Simulation summary

When a Nb$_5$Al(010) slab in Cmmm, #65 (6.8-Å-thick slab) is calculated with rev-vdW-DF2, the density of states N(E) averaged over approximately E$_F$ ± 0.2 eV is 1.563 states/eV per atom.
We ran r2SCAN+rVV10 on the (110) surface of Cu5Al4 in I4/mmm (11.1 Å film) and found that its density of states N(E) averaged over approximately E$_F$ ± 0.2 eV is 0.383 states/eV per atom.